Computed values

tetragonal ZrO2 (space group No. 137), +1% uniaxial deformation along [110] | PBE0@PBE | computed band gap 6.70 eV; vs measured: unstrained ZrO2 (tetragonal, P42/nmc): band gap 5.8 eV
orthorhombic V3NbO8 (space group No. 47) | PBE | net moment 0.31 μB/atom
cubic Zn2Pt (space group No. 225) | PET-OMat-S (machine-learned potential) | bulk modulus 96 GPa
Sr2HfTiO6 (space group Amm2), -1% biaxial strain in the (001) plane | SevenNet-0 (machine-learned potential) | volume 13.3 Å³/atom
GaSb | PBEsol | volume 28.5 Å³/atom
monoclinic AgNaO2 (space group No. 12), +4.5% shear deformation between [010] and [100] | PBEsol (remark: without LO-TO splitting) | top optical phonon 580 cm-1
Sc2InAlN4 (space group P2/m) | HSE06 | computed band gap 2.62 eV
trigonal Al2Zr4CN (space group No. 162) | PBE (remark: doubtful: it includes the strain energy of another functional's geometry) | energy of formation -0.98 eV/atom